Computed values

| Crystal | Space group | Case | observed | Functional | Remark | Result |
|---|---|---|---|---|---|---|
| zinc-blende BeSe | - | ε_biax = +3% in the (001) plane | unstrained BeSe (zincblende, F-43m): smallest direct gap = 5.5 eV (direct gap at zone centre) | DD-r2SCANH | - | computed smallest direct gap 5.485 eV |
| Pd5AgV2 | I4/mmm | - | - | PBEsol | not the ground state | transverse speed of sound in a polycrystal 2.864 km/s; elastic Debye temperature 391.2 K |
| CsNaHgS2 | I-4m2 | - | - | PBEsol | doubtful | static dielectric constant 16 |
| NiCo3AgNb | R3m | ε_biax = -0.75% in the (0001) plane | - | r²SCAN | - | strain normal to the (0001) plane 0.533 % |